DFT results

Calculations on Al2AsSb in P-4m2 with DFT (LDA) yield a C13 of 48.28 GPa, a C33 of 96.24 GPa, a C44 of 44.93 GPa, a Poisson's ratio νH in the Hill approximation of 0.269, a HV (empirical estimate) of 5.315 GPa and a longitudinal wave velocity of the polycrystalline aggregate of 5.193 km s⁻¹. Calculations on tetragonal VMo2 intermetallic in I4/mmm, tetragonal with DFT (r2SCAN) yield a C13 of 151.6 GPa, a C33 of 446.3 GPa, a C44 of 78.25 GPa, a Poisson's ratio νH in the Hill approximation of 0.319, a longitudinal wave velocity of the polycrystalline aggregate of 6.519 km s⁻¹ and a transverse wave speed cT in a polycrystalline solid of 3.358 km s⁻¹. Calculations on tetragonal TiRh2Li intermetallic in P4/mmm, tetragonal with hybrid DFT (HSE06) yield a C13 of 80.79 GPa, a C33 of 236.5 GPa, a C44 of 56.39 GPa, a Poisson's ratio νH in the Hill approximation of 0.298, a longitudinal wave velocity of the polycrystalline aggregate of 5.469 km s⁻¹ and a transverse wave speed cT in a polycrystalline solid of 2.932 km s⁻¹. With DFT (PBEsol), we obtain for Hf2TiGeC4 in P3m1 a C13 of 129.0 GPa, a C33 of 205.7 GPa, a C44 of 40.67 GPa, a Poisson's ratio νH in the Hill approximation of 0.365, a longitudinal wave velocity of the polycrystalline aggregate of 5.359 km s⁻¹ and a transverse wave speed cT in a polycrystalline solid of 2.471 km s⁻¹.